{"compound": "Mn3Co4Ge", "space_group": "R-3m, rhombohedral", "method": "r2SCAN", "net magnetic moment [μB/atom]": 1.6}
{"compound": "HfW2O8", "space_group": "C2/c, monoclinic", "system": "face: (1 1 0), atoms: as cut", "method": "a search for surface states (r²SCAN)", "calculated part of the gap that surface states fill [eV]": 2.51, "calculated reach of filled surface states into the gap [eV]": 2.51, "calculated reach of empty surface states into the gap [eV]": 0.00}
{"compound": "Ti2SnO6", "space_group": "P-31m, trigonal", "method": "the study of doping limits (r²SCAN, against HSE06's band edges)", "n-type doping limit below the conduction-band bottom [eV]": -0.39, "p-type doping limit above the valence-band top [eV]": 1.64, "lower doping limit [eV]": -0.39}
{"compound": "PbTi3O7", "space_group": "P2_1/m, monoclinic", "method": "r²SCAN+rVV10", "bulk modulus [GPa]": 155}
{"compound": "CsKPb2Cl6", "space_group": "Amm2, orthorhombic", "method": "HSE06", "calculated band gap [eV]": 3.2}
{"compound": "Cu6Ge", "space_group": "R-3m, rhombohedral", "system": "(10-14) face", "method": "r2SCAN", "surface energy [J/m2]": 1.4}
{"compound": "Co8Zn4Ga3Ge", "space_group": "C2/m, monoclinic", "method": "r2SCAN", "calculated band gap [eV]": 0.0}
{"compound": "Mg4Ga7AlSn4N16", "space_group": "I-4, tetragonal", "method": "r²SCANh", "volume [Å³/atom]": 12}